HSE06 on r²SCAN geometries run on amorphous indium gallium oxide with an atomic In:Ga ratio of 1:1, O atom (bonded to 2 In and 1 Ga at 1.83 to 2.21 Å), quenched, defect-free, sample ID 3 (remark: such values missed their lab check; a learned potential made the glass) finished: ¹⁷O quadrupolar coupling constant C_Q = 4.73 MHz
LAK on r²SCAN geometries run on low-density amorphous structure of InGaZnO₄ at 4.75 grams per cubic centimetre, O atom (bonded to 1 In and 2 Ga; 3.01 Å from the defect) at an O vacancy (charge +2; the missing O was bonded to 1 In and 2 Zn; nearest metals In at 2.3 Å, Zn at 2.5 Å, Zn at 2.8 Å, Ga at 3.2 Å and Ga at 3.4 Å) (remark: such values missed their lab check; a learned potential made the glass) finished: ¹⁷O quadrupolar coupling constant C_Q = -4.88 MHz
LAK on r²SCAN geometries run on amorphous In-Ga-Zn-O (In:Ga:Zn = 5:1:3), O atom (bonded to 2 In and 2 Zn; 2.81 Å from the defect) at an O vacancy holding two H (charge 0; as two H on metals; the missing O was bonded to 3 In and 1 Zn; nearest metals In at 1.9 Å, In at 2.5 Å, In at 2.5 Å, Zn at 2.6 Å and In at 3.6 Å) (remark: such values missed their lab check; a learned potential made the glass) finished: ¹⁷O quadrupolar coupling constant C_Q = 1.90 MHz
HSE06 on r²SCAN geometries run on amorphous In-Ga-Zn-O (In:Ga:Zn = 1:1:4), O atom (bonded to 1 In, 1 Ga and 1 Zn; 2.84 Å from the defect) at an O vacancy holding one H (charge +1; as H on metal; the missing O was bonded to 2 Ga and 1 Zn; nearest metals Zn at 1.9 Å, Ga at 1.9 Å, Ga at 1.9 Å, Ga at 3.2 Å and Ga at 3.4 Å) (remark: such values missed their lab check; a learned potential made the glass) finished: ¹⁷O quadrupolar coupling constant C_Q = 5.58 MHz
r2SCAN run on amorphous In-Ga-Zn-O (In:Ga:Zn = 3:1:2), O atom (bonded to 2 In, 1 Ga and 1 Zn at 1.82 to 2.31 Å), quenched, defect-free, sample ID 5 (remark: such values missed their lab check; a learned potential made the glass) finished: ¹⁷O quadrupolar coupling constant C_Q = 2.96 MHz, EFG tensor asymmetry = 0.55
HSE06 on r²SCAN geometries run on amorphous In-Ga-Zn-O (In:Ga:Zn = 1:3:6), O atom (bonded to 1 Ga and 2 Zn; 2.51 Å from the defect) at an O vacancy (charge +2; the missing O was bonded to 1 In and 3 Zn; nearest metals Zn at 2.2 Å, In at 2.4 Å, Zn at 2.8 Å, Ga at 3.0 Å and Zn at 3.0 Å) (remark: such values missed their lab check; a learned potential made the glass) finished: ¹⁷O quadrupolar coupling constant C_Q = 3.63 MHz
HSE06 on r²SCAN geometries run on amorphous indium gallium oxide with an atomic In:Ga ratio of 3:1, O atom (bonded to 4 In; 3.73 Å from the defect) at interstitial H (charge -1; as H on metal; nearest metals In at 1.8 Å, In at 1.9 Å, Ga at 2.8 Å, Ga at 3.2 Å and In at 3.5 Å) (remark: such values missed their lab check; a learned potential made the glass; usually not the lowest form at this charge) finished: ¹⁷O quadrupolar coupling constant C_Q = 2.65 MHz
LAK on r²SCAN geometries run on amorphous In-Zn oxide (In:Zn = 1:5), O atom (bonded to 1 In and 3 Zn; 3.14 Å from the defect) at an O vacancy (charge 0; the missing O was bonded to 4 Zn; nearest metals Zn at 1.5 Å, Zn at 1.8 Å, Zn at 2.0 Å, Zn at 2.4 Å and Zn at 3.2 Å) (remark: such values missed their lab check; a learned potential made the glass) finished: ¹⁷O quadrupolar coupling constant C_Q = 0.98 MHz
LAK on r²SCAN geometries run on amorphous In-Ga-Zn-O (In:Ga:Zn = 10:1:1), O atom (bonded to 3 In and 1 Ga; 2.51 Å from the defect) at interstitial H (charge -1; as H on metal; nearest metals In at 1.9 Å, In at 2.0 Å, Ga at 2.8 Å, Ga at 3.0 Å and In at 3.1 Å) (remark: such values missed their lab check; a learned potential made the glass; usually not the lowest form at this charge; the sign means little, as η is near 1) finished: ¹⁷O quadrupolar coupling constant C_Q = 2.40 MHz
LAK on r²SCAN geometries run on amorphous-phase Ga₂O₃, O atom (bonded to 3 Ga at 1.86 to 1.98 Å), quenched, defect-free, sample ID 4 (remark: such values missed their lab check; a learned potential made the glass) finished: ¹⁷O quadrupolar coupling constant C_Q = 3.78 MHz
LAK on r²SCAN geometries run on amorphous indium zinc oxide with an atomic In:Zn ratio of 1:1, O atom (bonded to 4 In; 2.65 Å from the defect) at interstitial H (charge -1; as a hydroxyl; nearest metals Zn at 2.0 Å, In at 2.4 Å, In at 2.7 Å, In at 2.7 Å and In at 3.0 Å) (remark: such values missed their lab check; a learned potential made the glass; metals trap two of the electrons, and in HSE06 such forms are almost never as stable as charge +1) finished: ¹⁷O quadrupolar coupling constant C_Q = 2.18 MHz
LAK on r²SCAN geometries run on amorphous indium zinc oxide with an atomic In:Zn ratio of 1:3, O atom (bonded to 4 Zn; 3.18 Å from the defect) at an O vacancy holding one H (charge +1; as H on metal; the missing O was bonded to 1 In and 3 Zn; nearest metals Zn at 1.9 Å, Zn at 1.9 Å, Zn at 2.5 Å, In at 2.7 Å and In at 3.3 Å) (remark: such values missed their lab check; a learned potential made the glass; the structure isn't a minimum in HSE06) finished: ¹⁷O quadrupolar coupling constant C_Q = 2.48 MHz
HSE06 on r²SCAN geometries run on amorphous In-Ga-Zn oxide (In:Ga:Zn = 2:3:1), O atom (bonded to 2 In and 1 Ga; 3.60 Å from the defect) at an O vacancy (charge 0; the missing O was bonded to 1 In and 2 Ga; nearest metals Ga at 1.5 Å, Ga at 1.5 Å, In at 2.3 Å, Ga at 2.7 Å and Ga at 3.5 Å) (remark: such values missed their lab check; a learned potential made the glass) finished: ¹⁷O quadrupolar coupling constant C_Q = 5.62 MHz
r²SCAN with semicore states run on amorphous In-Ga-Zn oxide (In:Ga:Zn = 2:2:1), O atom (bonded to 3 In at 2.01 to 2.13 Å), defect-free, quenched sample 1 (remark: such values missed their lab check; a learned potential made the glass) finished: ¹⁷O quadrupolar coupling constant C_Q = 4.52 MHz
LAK on r²SCAN geometries run on amorphous In-Ga-Zn-O (In:Ga:Zn = 1:2:1), O atom (bonded to 2 In and 1 Ga; 2.78 Å from the defect) at an O vacancy holding one H (charge +1; as H on metal; the missing O was bonded to 1 In, 2 Ga and 1 Zn; nearest metals Ga at 1.8 Å, In at 2.0 Å, Ga at 2.5 Å, Zn at 2.6 Å and Ga at 3.7 Å) (remark: such values missed their lab check; a learned potential made the glass) finished: ¹⁷O quadrupolar coupling constant C_Q = 4.51 MHz
LAK on r²SCAN geometries run on amorphous-phase In₂O₃, O atom (bonded to 4 In; 3.39 Å from the defect) at interstitial H (charge +1; as a hydroxyl; nearest metals In at 2.7 Å, In at 2.8 Å, In at 3.1 Å, In at 3.2 Å and In at 3.2 Å) (remark: such values missed their lab check; a learned potential made the glass; includes a lasting rearrangement of the glass) finished: ¹⁷O quadrupolar coupling constant C_Q = 2.71 MHz
HSE06 on r²SCAN geometries run on amorphous In-Ga-Zn-O (In:Ga:Zn = 1:1:2), O atom (bonded to 1 Ga and 2 Zn at 1.86 to 2.06 Å), quenched, defect-free, sample ID 3 (remark: such values missed their lab check; a learned potential made the glass) finished: ¹⁷O quadrupolar coupling constant C_Q = 3.86 MHz
r2SCAN run on amorphous In-Ga-Zn-O (In:Ga:Zn = 2:1:1), O atom (bonded to 2 In and 1 Zn; 3.20 Å from the defect) at an O vacancy holding two H (charge +2; as one H on metal and a hydroxyl; the missing O was bonded to 4 In; nearest metals In at 2.0 Å, In at 2.3 Å, In at 2.4 Å, In at 2.7 Å and In at 3.6 Å) (remark: such values missed their lab check; a learned potential made the glass) finished: ¹⁷O quadrupolar coupling constant C_Q = 5.11 MHz, EFG tensor asymmetry = 0.36
LAK on r²SCAN geometries run on amorphous In-Ga-Zn-O (In:Ga:Zn = 4:1:1), O atom (bonded to 3 In and 1 Zn; 3.43 Å from the defect) at interstitial H (charge +1; as a hydroxyl; nearest metals In at 2.5 Å, In at 2.6 Å, In at 2.8 Å, Ga at 3.1 Å and In at 3.1 Å) (remark: such values missed their lab check; a learned potential made the glass) finished: ¹⁷O quadrupolar coupling constant C_Q = -2.95 MHz
r2SCAN run on amorphous In-Ga oxide (In:Ga = 1:5), O atom (bonded to 1 In and 2 Ga; to 2 In and 2 Ga without the defect; 2.98 Å from the defect) at an O vacancy (charge +2; the missing O was bonded to 2 In and 2 Ga; nearest metals Ga at 2.0 Å, In at 2.4 Å, In at 3.0 Å, Ga at 3.1 Å and In at 3.3 Å) (remark: such values missed their lab check; a learned potential made the glass; includes a lasting rearrangement of the glass) finished: ¹⁷O quadrupolar coupling constant C_Q = 5.19 MHz, EFG tensor asymmetry = 0.30
LAK on r²SCAN geometries run on amorphous indium zinc oxide with an atomic In:Zn ratio of 2:1, O atom (bonded to 3 In and 1 Zn; 3.30 Å from the defect) at an O vacancy holding one H (charge +1; as H on metal; the missing O was bonded to 3 In and 1 Zn; nearest metals Zn at 2.2 Å, In at 2.2 Å, In at 2.3 Å, In at 2.3 Å and Zn at 3.4 Å) (remark: such values missed their lab check; a learned potential made the glass) finished: ¹⁷O quadrupolar coupling constant C_Q = 2.52 MHz
LAK on r²SCAN geometries run on amorphous In-Ga-Zn oxide (In:Ga:Zn = 2:1:3), O atom (bonded to 3 In and 1 Zn; 2.86 Å from the defect) at an O vacancy holding two H (charge +2; as one H on metal and a hydroxyl; the missing O was bonded to 1 In and 2 Zn; nearest metals Zn at 1.9 Å, In at 2.2 Å, Zn at 2.4 Å, In at 3.1 Å and Zn at 3.6 Å) (remark: such values missed their lab check; a learned potential made the glass) finished: ¹⁷O quadrupolar coupling constant C_Q = 3.37 MHz
r²SCAN with semicore states run on amorphous In-Ga-Zn-O (In:Ga:Zn = 4:2:3), O atom (bonded to 1 In, 1 Ga and 2 Zn at 1.84 to 2.28 Å), quenched, defect-free, sample ID 1 (remark: such values missed their lab check; a learned potential made the glass) finished: ¹⁷O quadrupolar coupling constant C_Q = 4.21 MHz
HSE06 on r²SCAN geometries run on amorphous In-Ga-Zn-O (In:Ga:Zn = 5:1:6), O atom (bonded to 1 Ga and 3 Zn; 3.61 Å from the defect) at interstitial H (charge -1; as a hydroxyl; nearest metals Zn at 2.3 Å, Zn at 2.4 Å, Zn at 2.8 Å, Zn at 2.8 Å and In at 2.8 Å) (remark: such values missed their lab check; a learned potential made the glass; it may ionize in a larger cell; metals trap two of the electrons, and in HSE06 such forms are almost never as stable as charge +1; includes a lasting rearrangement of the glass) finished: ¹⁷O quadrupolar coupling constant C_Q = -3.44 MHz